First-principles data

monoclinic TlH6As3O11 [No. 12] / r²SCAN / volume: 11.9 Å³/atom
orthorhombic Ca2Cu2Zn [No. 71] / r²SCAN / mean Bader charge (Ca): 1.30 e / mean Bader charge (Cu): -0.93 e / mean Bader charge (Zn): -0.74 e
tetragonal AgSn5As4 [No. 139] / r²SCAN / states at Fermi level with spin-orbit coupling: 0.38 per eV per atom
monoclinic Y6SnSe2S3 [No. 12] / r²SCAN / elastic constant (C11): 184 GPa / elastic constant (C12): 29.8 GPa / elastic constant (C13): 33.7 GPa / elastic constant (C22): 137 GPa / elastic constant (C23): 77.3 GPa / elastic constant (C33): 138 GPa
rhombohedral NaLiPb2Br6 [No. 146] / r²SCAN+rVV10 / distance to the next valence band: 0.25 eV
triclinic KNaCuSi4O10 [No. 2] / r²SCAN+U / Curie Weiss temperature: -0.72 K
trigonal RbGa(SeO4)2 [No. 147] / r²SCAN / quadrupole coupling size (Ga): 2.73 MHz / highest NQR line (Ga): 1.36 MHz / field gradient Vzz (Se): -7.10 ×10²¹ V/m² / field gradient's asymmetry (Se): 0.00
orthorhombic Ni14CuGa [No. 38] / r²SCAN / plasma frequency: 4.88 eV / rms Fermi velocity: 3.02 ×10⁵ m/s / resistivity times mean free path: 8.42 ×10⁻¹⁶ Ω m² / lowest plasma frequency: 4.59 eV / highest plasma frequency: 5.08 eV / resistivity times mean free path along best axis: 7.00 ×10⁻¹⁶ Ω m²
monoclinic CaAu11Ga [No. 12] / r²SCAN / colour CIELAB (L*): 84 / colour CIELAB (a*): 1 / colour CIELAB (b*): 14 / colour CIELAB (C*): 14
tetragonal C4H8Br4Si [No. 114] / r²SCAN+rVV10 / distance to the next valence band: 0.00 eV
tetragonal GdRh2In [No. 123] / r²SCAN / states at the Fermi level per eV per atom of its element (Gd 5d): 0.085 / states at the Fermi level per eV per atom of its element (Gd 4f): 0.009 / states at the Fermi level per eV per atom of its element (Rh 4d): 0.13 / states at the Fermi level per eV per atom of its element (In 5s): 0.075 / states at the Fermi level per eV per atom of its element (In 5p): 0.20
hexagonal Ba2Pd6As3 [No. 189] / r²SCAN / quadrupole coupling size (As): 44.7 MHz / highest NQR line (As): 22.7 MHz